DFT results

According to DFT (LDA), Ag2TeCl6 in R-3 has a formation energy of -0.66 eV/atom. At the BLYP level, HfTaNbC3 in P-3m1, No. 164 shows a formation energy of -0.85 eV/atom. At the DFT-PBEsol level, CsNaMg2SbAs in Imm2, No. 44 shows a formation energy of -0.57 eV/atom. According to SCAN, KLaTl2I6 in R3 (remark: doubtful: it includes the strain energy of another functional's geometry) has a formation energy of -1.44 eV/atom. At the DFT (LDA) level, Zr4Cd in I4/mmm (remark: doubtful: it includes the strain energy of another functional's geometry) shows a formation energy of -0.06 eV/atom. According to DFT-r2SCAN, Li2CaBr4 in C2/m, No. 12 has a formation energy of -2.08 eV/atom. According to DFT-PBEsol, Pb3Ta2O8 in R-3m, No. 166 has a formation energy of -1.99 eV/atom. According to vdW-DF-cx, Sn3S2Se2Te2 in P3m1 (remark: doubtful: it includes the strain energy of another functional's geometry) has a formation energy of -0.31 eV/atom.